DFT results

PBEsol predicts that neutral V_O in rutile HfO₂ (24-atom simulation cell) has a mean outward shift of the defect site's first shell of neighbours of -0.015 Å and a largest shift of a host atom of 0.049 Å. PBE+D3(BJ) gives a neutral Se-on-Sb antisite (next to 4 Se and 2 Te) in Sb4Se3Te3 (space group Pm) (40-atom cell) a mean outward shift of the defect site's first shell of neighbours of 0.039 Å and a largest shift of a host atom of 0.237 Å. r2SCAN gives neutral Se_S in Zn₄Se₂TeS (space group I4̄2m, no. 121) (32-atom simulation cell) a mean outward shift of the defect site's first shell of neighbours of 0.087 Å and a largest shift of a host atom of 0.088 Å. PBE gives neutral V_S (site 2 of 2) in Zn₄S₂SeTe (space group R3m, no. 160) (32-atom simulation cell) a mean outward shift of the defect site's first shell of neighbours of -0.028 Å and a largest shift of a host atom of 0.685 Å. PBEsol gives a neutral Mn-on-In antisite in In2Mn2O7 (space group Fd-3m) (44-atom cell) a mean outward shift of the defect site's first shell of neighbours of -0.185 Å and a largest shift of a host atom of 0.185 Å. r2SCAN gives neutral S_Te in ordered PbS₀.₅Te₀.₅ (space group R3̄m, no. 166) (28-atom simulation cell) a mean outward shift of the defect site's first shell of neighbours of -0.124 Å and a largest shift of a host atom of 0.237 Å. PBEsol gives neutral As_Sb (site 4 of 5) in Al₃In₃AsSb₅ (space group Pm, no. 6) (24-atom simulation cell) a mean outward shift of the defect site's first shell of neighbours of -0.120 Å and a largest shift of a host atom of 0.144 Å. r2SCAN gives neutral V_Cu (site 2 of 3) in Cu₇AgO₄ (space group R3̄m, no. 166) (24-atom simulation cell) a mean outward shift of the defect site's first shell of neighbours of 0.144 Å and a largest shift of a host atom of 0.144 Å. PBEsol predicts that neutral Te_S in ordered ZnS₀.₅Te₀.₅ (space group P3m1, no. 156) (36-atom simulation cell) has a mean outward shift of the defect site's first shell of neighbours of 0.221 Å and a largest shift of a host atom of 0.239 Å. PBE gives neutral Te_S in Cd₃Mg₃S₃Te₂Se (space group P31m, no. 157) (36-atom simulation cell) a mean outward shift of the defect site's first shell of neighbours of 0.226 Å and a largest shift of a host atom of 0.314 Å. PBE gives neutral V_Rh in Al₄RhIr (space group I4/mmm, no. 139) (24-atom simulation cell) a mean outward shift of the defect site's first shell of neighbours of -0.024 Å and a largest shift of a host atom of 0.088 Å. rev-vdW-DF2 gives neutral V_Te in 2H-MoTe₂ (space group P6₃/mmc, no. 194) (24-atom simulation cell) a mean outward shift of the defect site's first shell of neighbours of -0.084 Å and a largest shift of a host atom of 0.104 Å. r2SCAN gives neutral V_N (3-fold site) in NaSi₂N₃ (space group Cm, no. 8) (36-atom simulation cell) a mean outward shift of the defect site's first shell of neighbours of -0.052 Å and a largest shift of a host atom of 0.203 Å. PBEsol predicts that neutral V_O in α-cristobalite SiO₂ (24-atom simulation cell) has a mean outward shift of the defect site's first shell of neighbours of -0.291 Å and a largest shift of a host atom of 0.867 Å. r2SCAN gives neutral V_In in Al₂InSb₃ (space group Cm, no. 8) (30-atom simulation cell) a mean outward shift of the defect site's first shell of neighbours of -0.338 Å and a largest shift of a host atom of 0.467 Å. PBE predicts that neutral V_B in AlB2-type MnB₂ (24-atom simulation cell) has a mean outward shift of the defect site's first shell of neighbours of -0.042 Å and a largest shift of a host atom of 0.042 Å.